DFT results

TmOCl in R-3m, No. 166 by vdW-DF-cx (remark: 4f moments left out) -> total magnetic moment per area of an isolated single layer 0 μB per nm²